Simulation summary

We ran r2SCAN on the Ca-Cu-Ga compound Ca2Cu5Ga4 (space group Fmmm) and found that its reflectance (450 nm) is 53 %, its reflectance (550 nm) is 61 %, its reflectance (633 nm) is 62 % and its reflectance (650 nm) is 63 %.
When calcium hafnium niobium nitride (Ca3Hf2NbN6) (space group C2/m) is calculated with r2SCAN, the reflectance (450 nm) is 32 %, the reflectance (550 nm) is 24 %, the reflectance (633 nm) is 17 % and the reflectance (650 nm) is 16 %.
We ran r2SCAN on the Ti-Rh-Au compound Ti3Rh2Au (space group P4/mmm) and found that its reflectance (450 nm) is 47 %, its reflectance (550 nm) is 47 %, its reflectance (633 nm) is 54 % and its reflectance (650 nm) is 56 %.
We ran r2SCAN on CsTl2(CO3)2 (space group P-1) and found that its reflectance (450 nm) is 9 %, its reflectance (550 nm) is 9 %, its reflectance (633 nm) is 9 % and its reflectance (650 nm) is 9 %.
When La2Rh (space group Cmcm) is calculated with r2SCAN, the reflectance (450 nm) is 49 %, the reflectance (550 nm) is 49 %, the reflectance (633 nm) is 57 % and the reflectance (650 nm) is 58 %.
When the Co-Pt-Zn compound CoPtZn2 (space group P4/mmm) is calculated with r2SCAN, the reflectance (450 nm) is 58 %, the reflectance (550 nm) is 63 %, the reflectance (633 nm) is 64 % and the reflectance (650 nm) is 63 %.
We ran r2SCAN on the Ba-Pd-Bi compound BaPd4Bi2 (space group I4/mcm) and found that its reflectance (450 nm) is 44 %, its reflectance (550 nm) is 41 %, its reflectance (633 nm) is 45 % and its reflectance (650 nm) is 47 %.
When 9R Na (space group R-3m) is calculated with r2SCAN, the reflectance (450 nm) is 94 %, the reflectance (550 nm) is 95 %, the reflectance (633 nm) is 96 % and the reflectance (650 nm) is 96 %.
We ran r2SCAN on NiGe2P3 (space group Imm2) and found that its reflectance (450 nm) is 46 %, its reflectance (550 nm) is 43 %, its reflectance (633 nm) is 39 % and its reflectance (650 nm) is 39 %.
When Ca2AgAtO6 (space group R3) is calculated with r2SCAN, the reflectance (450 nm) is 12 %, the reflectance (550 nm) is 15 %, the reflectance (633 nm) is 12 % and the reflectance (650 nm) is 12 %.
When BaCaPt2Sn2 (space group P-3m1) is calculated with r2SCAN, the reflectance (450 nm) is 49 %, the reflectance (550 nm) is 47 %, the reflectance (633 nm) is 49 % and the reflectance (650 nm) is 55 %.
When the Ca-Sc-Rh compound CaSc3Rh4 (space group R-3m) is calculated with r2SCAN, the reflectance (450 nm) is 30 %, the reflectance (550 nm) is 50 %, the reflectance (633 nm) is 60 % and the reflectance (650 nm) is 61 %.
When V2RuSi (space group Ama2) is calculated with r2SCAN, the reflectance (450 nm) is 58 %, the reflectance (550 nm) is 60 %, the reflectance (633 nm) is 60 % and the reflectance (650 nm) is 61 %.
We ran r2SCAN on Ba2In3Ga5 (space group P-4m2) and found that its reflectance (450 nm) is 62 %, its reflectance (550 nm) is 59 %, its reflectance (633 nm) is 58 % and its reflectance (650 nm) is 59 %.
When Au5In2Sb2 (space group P-1) is calculated with r2SCAN, the reflectance (450 nm) is 77 %, the reflectance (550 nm) is 80 %, the reflectance (633 nm) is 82 % and the reflectance (650 nm) is 82 %.
When Ti4AlCN2 (space group P63/mmc) is calculated with r2SCAN, the reflectance (450 nm) is 47 %, the reflectance (550 nm) is 57 %, the reflectance (633 nm) is 54 % and the reflectance (650 nm) is 54 %.
We ran r2SCAN on calcium copper germanide (Ca3Cu2Ge3) (space group Cmcm) and found that its reflectance (450 nm) is 50 %, its reflectance (550 nm) is 46 %, its reflectance (633 nm) is 47 % and its reflectance (650 nm) is 46 %.
We ran r2SCAN on YbCdGe (space group P-62m) and found that its reflectance (450 nm) is 55 %, its reflectance (550 nm) is 56 %, its reflectance (633 nm) is 57 % and its reflectance (650 nm) is 56 %.
When the Co-Rh compound Co3Rh2 (space group Immm) is calculated with r2SCAN, the reflectance (450 nm) is 64 %, the reflectance (550 nm) is 66 %, the reflectance (633 nm) is 67 % and the reflectance (650 nm) is 67 %.
We ran r2SCAN on the Mg-Rh-Au compound MgRhAu (space group Cm) and found that its reflectance (450 nm) is 53 %, its reflectance (550 nm) is 53 %, its reflectance (633 nm) is 56 % and its reflectance (650 nm) is 56 %.
We ran r2SCAN on Ba3Pd8Pt (space group R-3m) and found that its reflectance (450 nm) is 50 %, its reflectance (550 nm) is 51 %, its reflectance (633 nm) is 51 % and its reflectance (650 nm) is 51 %.
When the Fe-Ir-Al compound FeIr5Al6 (space group Cmmm) is calculated with r2SCAN, the reflectance (450 nm) is 40 %, the reflectance (550 nm) is 43 %, the reflectance (633 nm) is 45 % and the reflectance (650 nm) is 45 %.
We ran r2SCAN on the Mg-In-Bi compound Mg4In3Bi (space group Pmma) and found that its reflectance (450 nm) is 81 %, its reflectance (550 nm) is 77 %, its reflectance (633 nm) is 78 % and its reflectance (650 nm) is 79 %.
We ran r2SCAN on nickel hafnium germanide (Ni2HfGe) (space group Cmcm) and found that its reflectance (450 nm) is 51 %, its reflectance (550 nm) is 54 %, its reflectance (633 nm) is 52 % and its reflectance (650 nm) is 53 %.